Calculated properties

[mBEEF] cubic LuRu3B (Pm-3m), lattice parameters set to HfRu3B values: electronic DOS in a window of about ±0.2 eV centered on the Fermi energy = 1.111 states/eV per atom
[DFT-r2SCAN] orthorhombic TiCoCuAl (Pmmm): electronic DOS in a window of about ±0.2 eV centered on the Fermi energy = 0.725 states/eV per atom, mean Fermi speed = 3.444 10⁵ m/s, direction-averaged Drude plasma frequency = 4.676 eV, mean ρ_0 × λ over crystal directions = 9.279 10⁻¹⁶ Ω m²
[DFT-PBEsol] orthorhombic TiRhNiCu (Pmmm), lattice parameters set to HfRhNiCu values: electronic DOS in a window of about ±0.2 eV centered on the Fermi energy = 0.401 states/eV per atom, mean Fermi speed = 2.306 10⁵ m/s, largest atomic spin magnetic moment = 0.000 Bohr magnetons
[DFT-PBEsol] orthorhombic VRh (Cmmm): electronic DOS in a window of about ±0.2 eV centered on the Fermi energy = 0.813 states/eV per atom, mean Fermi speed = 2.740 10⁵ m/s, direction-averaged Drude plasma frequency = 4.041 eV, mean ρ_0 × λ over crystal directions = 11.12 10⁻¹⁶ Ω m²
[DFT-PBEsol] orthorhombic ZrNb5 (Cmmm): electronic DOS in a window of about ±0.2 eV centered on the Fermi energy = 1.570 states/eV per atom, Voigt–Reuss–Hill shear modulus = 24.08 GPa, Young's modulus (Voigt–Reuss–Hill average) = 68.80 GPa, direction-averaged Drude plasma frequency = 6.699 eV, mean ρ_0 × λ over crystal directions = 5.212 10⁻¹⁶ Ω m², VRH Poisson's ratio = 0.428
[DFT-HSE06] tetragonal BaCa2MgO (P4/mmm), lattice parameters set to BaSr2MgO values: electronic DOS in a window of about ±0.2 eV centered on the Fermi energy = 0.532 states/eV per atom
[DFT-HSE06] trigonal InGa2PBi2 (P3m1): electronic DOS in a window of about ±0.2 eV centered on the Fermi energy = 0.100 states/eV per atom
[SCAN] rhombohedral V2WTi2 (R-3m): electronic DOS in a window of about ±0.2 eV centered on the Fermi energy = 1.377 states/eV per atom
[DFT-r2SCAN] trigonal LiMn3S4F2 (P-3m1): electronic DOS in a window of about ±0.2 eV centered on the Fermi energy = 0.260 states/eV per atom, spin polarisation near the Fermi level = 94.77 %, largest atomic spin magnetic moment = 4.169 Bohr magnetons
[DFT-r2SCAN] orthorhombic MoTe2 (Pnnm): electronic DOS in a window of about ±0.2 eV centered on the Fermi energy = 0.298 states/eV per atom, direction-averaged Drude plasma frequency = 1.762 eV, mean ρ_0 × λ over crystal directions = 70.66 10⁻¹⁶ Ω m²
[rVV10] trigonal SnSeTe (P-3m1), +3% (0001) biaxial strain, out-of-plane dimension fixed (remark: doubtful): electronic DOS in a window of about ±0.2 eV centered on the Fermi energy = 0.747 states/eV per atom
[rVV10] MgTi4InN2 (P-6m2): electronic DOS in a window of about ±0.2 eV centered on the Fermi energy = 0.603 states/eV per atom
[DFT-PBEsol] trigonal Nb2C (P-3m1), uniaxial [0001] strain of -3.6%: electronic DOS in a window of about ±0.2 eV centered on the Fermi energy = 0.572 states/eV per atom, mean Fermi speed = 3.282 10⁵ m/s, E_strained − E_unstrained = 21.95 meV atom⁻¹, uniaxial stress (tension positive) = -13.71 GPa
[DFT-r2SCAN] trigonal CoCuIn3 (P3m1), +3% (11-20) biaxial strain, out-of-plane dimension fixed: electronic DOS in a window of about ±0.2 eV centered on the Fermi energy = 0.370 states/eV per atom, direction-averaged Drude plasma frequency = 4.071 eV, mean ρ_0 × λ over crystal directions = 18.52 10⁻¹⁶ Ω m², E_strained − E_unstrained = 21.89 meV atom⁻¹, ⟨σ_∥⟩ (tension positive) = 5.939 GPa
[DFT-r2SCAN] orthorhombic VGa (Cmcm): electronic DOS in a window of about ±0.2 eV centered on the Fermi energy = 0.460 states/eV per atom, mean Fermi speed = 3.156 10⁵ m/s
[DFT-PBEsol] tetragonal Ag5Al (P4/mmm), under 6 GPa: electronic DOS in a window of about ±0.2 eV centered on the Fermi energy = 0.278 states/eV per atom
[LDA (VWN)] tetragonal ErGeS (P4/nmm): electronic DOS in a window of about ±0.2 eV centered on the Fermi energy = 3.953 states/eV per atom, spin polarisation near the Fermi level = -87.47 %, largest atomic spin magnetic moment = 2.534 Bohr magnetons
[LAK] Zr2Ti2GeSi (P4mm), +2% biaxial strain in the (001) plane: electronic DOS in a window of about ±0.2 eV centered on the Fermi energy = 0.817 states/eV per atom, E_strained − E_unstrained = 12.18 meV atom⁻¹, ⟨σ_∥⟩ (tension positive) = 5.097 GPa
[rSCAN] ScIr3Al2 (P4/mmm): electronic DOS in a window of about ±0.2 eV centered on the Fermi energy = 0.271 states/eV per atom
[DFT-PBEsol] hexagonal CoTe (P63/mmc): electronic DOS in a window of about ±0.2 eV centered on the Fermi energy = 0.774 states/eV per atom, mean Fermi speed = 3.664 10⁵ m/s, Voigt–Reuss–Hill shear modulus = 59.09 GPa, Young's modulus (Voigt–Reuss–Hill average) = 154.8 GPa, C11 = 219.8 GPa, C12 = 99.67 GPa
[r2SCAN+SOC] orthorhombic BaCaIr2Ge6 (Amm2), under 6 GPa: electronic DOS in a window of about ±0.2 eV centered on the Fermi energy = 0.349 states/eV per atom
[DFT-PBEsol] cubic BaSrAgBi (F-43m), lattice parameters set to BaCaAgBi values: electronic DOS in a window of about ±0.2 eV centered on the Fermi energy = 0.068 states/eV per atom
[DFT-r2SCAN] monoclinic In4Sn (C2/m), (001) biaxial strain, ε = -0.75%: electronic DOS in a window of about ±0.2 eV centered on the Fermi energy = 0.420 states/eV per atom, E_strained − E_unstrained = 0.861 meV atom⁻¹, ⟨σ_∥⟩ (tension positive) = -0.693 GPa
[DFT-PBEsol] Zr2InN (P63/mmc), +1.5% biaxial strain in the (0001) plane: electronic DOS in a window of about ±0.2 eV centered on the Fermi energy = 0.435 states/eV per atom, E_strained − E_unstrained = 5.379 meV atom⁻¹, ⟨σ_∥⟩ (tension positive) = 3.389 GPa